At the ωB97X-D3(BJ) level, gaseous ScCl2(NEtMe)⁺ (doublet, rearranged, cation of: dichloro(ethylmethylamido)scandium) shows a shortest Sc-Cl distance of 2.234 Å and a Sc-N distance of 2.175 Å. According to transition-state theory on ωB97M-V//r2SCAN+rVV10 with a CCSD(T) cluster correction, the reaction O-H* + Si(nPr)Cl3 → O-Si(nPr)Cl2* + HCl (first ligand exchange) on alpha-cristobalite SiO2 (101) surface, single silanol coverage 4.9 /nm² (1.63 nm² surface cell) (remark: r2SCAN+rVV10 missed its lab check on barriers; a higher saddle may lie on the way) has a log10 of the rate constant of crossing the barrier in s⁻¹ (from the adsorbed state, 300 °C) of 3.2 and a log10 of the rate constant of crossing the barrier in s⁻¹ (from the adsorbed state, 400 °C) of 4.4. At the HSE06 on r2SCAN geometries level, an O atom (bonded to 1 In, 1 Ga and 1 Zn; 3.24 Å from the defect) at an O vacancy holding one H (charge -1; as H on metal; the missing O was bonded to 2 Ga and 1 Zn; nearest metals Ga at 1.9 Å, Zn at 2.5 Å, Ga at 2.9 Å, Ga at 3.1 Å and In at 3.6 Å) in InGaZnO4 (amorphous) (remark: such values missed their lab check; a learned potential made the glass; metals trap two of the electrons, and in HSE06 such forms are almost never as stable as charge +1; includes a lasting rearrangement of the glass) shows a quadrupole coupling C_Q of ¹⁷O of 6.33 MHz. According to ωB97M-V//ωB97X-D3(BJ), the dissociation of MoF3Cl⁻ into MoF3 and Cl⁻ in the gas phase (remark: not checked against measurements) has a dissociation energy at 0 K of 2.19 eV.